First-principles data

crystal; space group; case; method; remark; result
rhombohedral Pd₂AuBi₄; R3̄m; neutral antisite Pd on the Au sublattice (PdAu), 28 atoms/cell; r2SCAN meta-GGA; -; "avg. 1NN radial relaxation around the defect (+ outward, − inward) -0.070 Å; maximum host-atom displacement 0.111 Å"
cubic aluminum niobate; F4̄3m; P substitutional on O (PO), substitution level 1/16; MS-PBEl; -; "computed max. energy gap near E_F 1.780 eV; computed E_gap (HOMO-LUMO) 1.630 eV"
mullite-type Bi₂Fe₄O₉; -; F substitutional on O (FO) (site 3 of 4), substitution level 1/18; DFT (PBEsol); not the ground state; "D(E) averaged from about 0.4 eV below to about 0.4 eV above E_F 0.568 states/eV per atom; spin polarization around the Fermi energy -62.34 %; net μ_spin per cell 34.98 μB; largest atomic spin magnetic moment 3.768 μB"
tetragonal Ti₇Bi; I4/mmm; neutral Ti vacancy (VTi) (next to 2 Bi and 10 Ti), Bi-rich case, periodic cell with 32 atoms; HSE06 hybrid DFT; doubtful: it includes the strain energy of another functional's geometry; formation energy E_f 1.86 eV
tetragonal Ta₃Mo₅; I4/mmm; -; HSE06 hybrid DFT; -; D(E) averaged from about 0.2 eV below to about 0.2 eV above E_F 0.428 states/eV per atom
Ni3Ge; I4/mmm; (100) surface, 5.4 Å film; DFT-LDA; doubtful: it includes the strain energy of another functional's geometry; E_surf 2.37 J/m2
AuIn2Sn2Sb; R-3m; (11-20) surface, 5.4 Å film; HSEsol; -; work function 4.07 eV
orthorhombic Cd₂HgZnTe₄; Amm2; Cu substitutional on Zn (CuZn), substitution level 1/4; HSE06 hybrid DFT; -; "computed max. energy gap near E_F 1.042 eV; computed E_gap (HOMO-LUMO) 0.000 eV"
Ca5Pd4Ag; P4/mmm; (101) surface, 13.7 Å film; HISS; -; computed electronic band gap 0.00 eV
hexagonal BaTiBi₃; P6₃/mmc; -; r²SCAN+rVV10; -; heat of formation -0.56 eV/atom
ScGaAl2O6; P-3m1; (10-10) surface, 5.4 Å film; vdW-DF2; -; VBM depth below vacuum 6.69 eV
orthorhombic TiVO₄; Pmma; -; r²SCAN+D3(BJ)-ATM; -; heat of formation -2.96 eV/atom